First-principles data

LaNiSiN in P4/nmm by hybrid DFT (HSE06) (remark: doubtful: it includes the strain energy of another functional's geometry) -> formation energy -1.12 eV per atom
TaNi intermetallic in P4/nmm by DFT-PBEsol -> formation energy -0.26 eV per atom
zirconium gallium silicide (Zr6GaSi) in Pm-3 by hybrid DFT (HSE06) -> formation energy -0.31 eV per atom
SrAgZnGe2 in I-4m2 by hybrid DFT (HSE06) -> formation energy -0.38 eV per atom
Ba2LaNbO6 in C2/m by SevenNet-l3i5+D3(BJ) (machine-learned potential) -> formation energy -3.06 eV per atom
magnesium zinc telluride (Mg2ZnTe3) in P-3m1 by hybrid DFT (HSE06) (remark: doubtful: it includes the strain energy of another functional's geometry) -> formation energy -0.71 eV per atom
indium germanide (In3Ge) in I4/mmm by DFT (LDA) -> formation energy 0.10 eV per atom
tantalum vanadium boride (TaVB4) in P6/mmm by r²SCAN+SOC -> formation energy -0.72 eV per atom
Ga2AsSb in P3m1 by DFT (LDA) -> formation energy -0.18 eV per atom
rubidium sodium zinc oxide (RbNaZnO2) in C2/c by PBEsol+D3(BJ) -> formation energy -1.52 eV per atom
LiSrZnF6 in P312 by hybrid DFT (HSE06) -> formation energy -2.70 eV per atom
indium gallium aluminum arsenide (In3Ga2Al2As7) in I-4m2 by TM (remark: doubtful: the cell isn't fully relaxed) -> formation energy -0.26 eV per atom
silver cobalt boride (AgCoB) in P4/nmm by DFT (LDA) -> formation energy 0.04 eV per atom
Sc2CSb in P63/mmc by WC (remark: doubtful: it includes the strain energy of another functional's geometry) -> formation energy -0.86 eV per atom
tantalum vanadium nitride (TaV3N4) in Cmm2 by hybrid DFT (HSE06) (remark: doubtful: it includes the strain energy of another functional's geometry) -> formation energy -1.28 eV per atom
YZrIr2Al intermetallic in I-4m2 by AM05 -> formation energy -0.77 eV per atom